Q: What does RPBE//r²SCAN+rVV10 give for the reaction H(g) → H(surface) on H-adsorbed Au(100) (θ = 11.9 H/nm², initially adsorbate-free surface) (1.34 nm² cell) (remark: r2SCAN+rVV10 missed its lab check)?
A: The mean reaction energy (from zero up to this coverage) is -1.98 eV.

Q: What does RPBE//r²SCAN+rVV10 give for the reaction HBr(g) → HBr(surface, split or whole) on initially bare rutile SnO2(110), after adsorbing 7.0 HBr per nm² (1.29 nm² cell) (remark: not checked against measurements; a rebuilt layer, which a real surface needn't reach; sensitive to the slab's thickness)?
A: The mean reaction energy (from zero up to this coverage) is -0.75 eV and the mean reaction energy (from 4.7 per nm² up to this coverage) is 0.07 eV.

Q: What does RPBE//r²SCAN+rVV10 give for the reaction Br(g) → Br(surface) on Br-adsorbed Rh(111) (θ = 4.0 Br/nm², initially adsorbate-free surface) (0.75 nm² cell) (remark: r2SCAN+rVV10 missed its lab check; r2SCAN+rVV10's magnetism here may be an artefact)?
A: The mean reaction energy (from zero up to this coverage) is -2.66 eV.

Q: What does rev-vdW-DF2//r²SCAN+rVV10 give for the reaction HI(g) → I(surface) + 1/2 H2(g) on I-adsorbed TiN(100) (θ = 2.8 I/nm², initially adsorbate-free surface) (0.71 nm² cell) (remark: not checked against measurements)?
A: The mean reaction energy (from zero up to this coverage) is -1.67 eV.

Task: estimate the rev-vdW-DF2//r²SCAN+rVV10 result for the reaction Cl(g) → Cl(surface) on initially clean diamond(100)-(2×1) with symmetric dimers after adsorption of 19.8 Cl atoms per nm² (1.01 nm² cell) (remark: r2SCAN+rVV10 missed its lab check on metals; a rebuilt layer, which a real surface needn't reach; r2SCAN+rVV10's magnetism here may be an artefact).
Answer: mean reaction energy (from zero up to this coverage) -2.08 eV

Q: What does r²SCAN+rVV10 give for the reaction O(surface) + Cl2(g) → 2 Cl(surface) + 1/2 O2(g) on (001) surface of monoclinic WO3, bare at first, after ligand exchange of 5.5 O per nm² at a ratio of 2 Cl per O (1.08 nm² cell) (remark: not checked against measurements; a rebuilt layer, which a real surface needn't reach)?
A: The mean reaction energy (from zero up to this coverage) is 0.42 eV.

Q: What does r²SCAN+rVV10 give for the reaction 1/2 F2(g) → F(surface) on F-adsorbed Nb(110) (θ = 6.5 F/nm², initially adsorbate-free surface) (0.92 nm² cell) (remark: this method missed its lab check)?
A: The mean reaction energy (from zero up to this coverage) is -5.17 eV and the mean reaction energy (from 4.3 per nm² up to this coverage) is -5.23 eV.

Task: estimate the r²SCAN+rVV10 result for the reaction H(g) → H(surface) on initially bare ZrN(100), after adsorbing 14.3 H per nm² (0.84 nm² cell) (remark: not checked against measurements; a rebuilt layer, which a real surface needn't reach).
Answer: mean reaction energy (from zero up to this coverage) -2.47 eV

Q: What does r²SCAN+rVV10 give for the reaction H2S(g) → S(surface) + H2(g) on S-adsorbed Al(100) (θ = 0.8 S/nm², initially adsorbate-free surface) (1.27 nm² cell) (remark: this method missed its lab check)?
A: The mean reaction energy (from zero up to this coverage) is -1.60 eV.

Q: What does HSE06//r²SCAN+rVV10 give for the reaction HF(g) → HF(surface, split or whole) on 4H-SiC(0001) surface with every top Si atom bearing one H, once 6.1 HF/nm² have been adsorbed (0.98 nm² cell) (remark: r2SCAN+rVV10 missed its lab check on metals; a rebuilt layer, which a real surface needn't reach; on the hexagonally stacked one of this polytype's two terraces)?
A: The mean reaction energy (from zero up to this coverage) is -0.90 eV and the mean reaction energy (from 4.1 per nm² up to this coverage) is -0.94 eV.

Q: What does RPBE//r²SCAN+rVV10 give for the reaction H(g) → H(surface) on initially bare GaN(10-10), after adsorbing 2.0 H per nm² (0.99 nm² cell) (remark: not checked against measurements)?
A: The mean reaction energy (from zero up to this coverage) is -3.06 eV.

Q: What does r²SCAN+rVV10 give for the reaction HF(g) → HF(surface, split or whole) on HF-treated Al2O3(0001) (alpha phase, bare before treatment, 7.3 molecules adsorbed per nm²) (1.37 nm² cell) (remark: not checked against measurements; a rebuilt layer, which a real surface needn't reach)?
A: The mean reaction energy (from 5.1 per nm² up to this coverage) is -1.99 eV.

Q: What does r²SCAN+rVV10 give for the reaction HF(g) → F(surface) + 1/2 H2(g) on initially bare Ag(100), after adsorbing 12.0 F per nm² (1.33 nm² cell) (remark: this method missed its lab check; a rebuilt layer, which a real surface needn't reach)?
A: The mean reaction energy (from zero up to this coverage) is 0.10 eV.

Q: What does rev-vdW-DF2//r²SCAN+rVV10 give for the reaction HCl(g) → Cl(surface) + 1/2 H2(g) on initially bare Co(0001), after adsorbing 14.3 Cl per nm² (0.63 nm² cell) (remark: r2SCAN+rVV10 missed its lab check; a rebuilt layer, which a real surface needn't reach)?
A: The mean reaction energy (from zero up to this coverage) is -0.66 eV.

Q: What does HSE06//r²SCAN+rVV10 give for the reaction S(g) → S(surface) on germanium (100) surface, initially bare with p(2×2) buckled dimers, with 6.3 × 10¹⁴ S atoms/cm² adsorbed (1.28 nm² cell) (remark: r2SCAN+rVV10 missed its lab check on metals; a rebuilt layer, which a real surface needn't reach)?
A: The mean reaction energy (from zero up to this coverage) is -4.01 eV.

Q: What does rev-vdW-DF2//r²SCAN+rVV10 give for the reaction 1/2 I2(g) → I(surface) on initially bare InP(110), after adsorbing 12.2 I per nm² (1.47 nm² cell) (remark: r2SCAN+rVV10 missed its lab check on metals; a lower structure may exist; a rebuilt layer, which a real surface needn't reach)?
A: The mean reaction energy (from zero up to this coverage) is -0.92 eV and the mean reaction energy (from 10.9 per nm² up to this coverage) is -0.60 eV.

Task: estimate the r²SCAN+rVV10 result for the reaction 1/2 Cl2(g) → Cl(surface) on Cl-adsorbed Ta(110) (θ = 1.1 Cl/nm², initially adsorbate-free surface) (0.92 nm² cell) (remark: this method missed its lab check).
Answer: mean reaction energy (from zero up to this coverage) -3.73 eV

Q: What does RPBE//r²SCAN+rVV10 give for the reaction O(surface) + 2 HBr(g) → 2 Br(surface) + H2O(g) on bromine-modified Y2O3(111) (bixbyite, bare starting surface, 1.5 substitutions/nm², each replacing one O with 2 Br) (1.94 nm² cell) (remark: not checked against measurements)?
A: The mean reaction energy (from zero up to this coverage) is -2.84 eV and the mean reaction energy (from 0.5 per nm² up to this coverage) is -2.76 eV.

Task: estimate the RPBE//r²SCAN+rVV10 result for the reaction O(surface) + Br2(g) → 2 Br(surface) + 1/2 O2(g) on initially bare rutile TiO2(110), after replacing 5.2 O per nm² by 2 Br each (1.15 nm² cell) (remark: not checked against measurements; a rebuilt layer, which a real surface needn't reach; sensitive to the slab's thickness).
Answer: mean reaction energy (from zero up to this coverage) 1.55 eV

Q: What does r²SCAN+rVV10 give for the reaction S(g) → S(surface) on silicon (100) surface, initially bare with p(2×2) buckled dimers, with 3.4 × 10¹⁴ S atoms/cm² adsorbed (1.18 nm² cell) (remark: this method missed its lab check on metals; a rebuilt layer, which a real surface needn't reach)?
A: The mean reaction energy (from zero up to this coverage) is -4.89 eV.

Task: estimate the HSE06//r²SCAN+rVV10 result for the reaction 1/2 Br2(g) → Br(surface) on pristine p(2×2)-reconstructed Si0.5Ge0.5(100) slab with tilted dimers after Br adsorption at 8.2 per nm² (1.23 nm² cell) (remark: r2SCAN+rVV10 missed its lab check on metals; a rebuilt layer, which a real surface needn't reach; one random arrangement of the alloy).
Answer: mean reaction energy (from 6.5 per nm² up to this coverage) -0.37 eV

Q: What does (RPA+rSE)@PBEsol//r²SCAN+rVV10 give for the reaction HF(g) → HF(surface, split or whole) on bare m-ZrO2(001) + 2.8 HF(ads)/nm² in a rearranged geometry (1.07 nm² cell) (remark: not checked against measurements; a rebuilt layer, which a real surface needn't reach; rSE may overbind here)?
A: The mean reaction energy (from zero up to this coverage) is -2.45 eV.

Q: What does RPBE//r²SCAN+rVV10 give for the reaction F(g) → F(surface) on F-adsorbed W(100) (θ = 30.0 F/nm², initially adsorbate-free surface) (0.80 nm² cell) (remark: r2SCAN+rVV10 missed its lab check; a rebuilt layer, which a real surface needn't reach; r2SCAN+rVV10's magnetism here may be an artefact)?
A: The mean reaction energy (from zero up to this coverage) is -4.26 eV.

Task: estimate the rev-vdW-DF2//r²SCAN+rVV10 result for the reaction HI(g) → I(surface) + 1/2 H2(g) on initially bare Ir(100), after adsorbing 10.2 I per nm² (1.18 nm² cell) (remark: r2SCAN+rVV10 missed its lab check; a rebuilt layer, which a real surface needn't reach).
Answer: mean reaction energy (from zero up to this coverage) -1.34 eV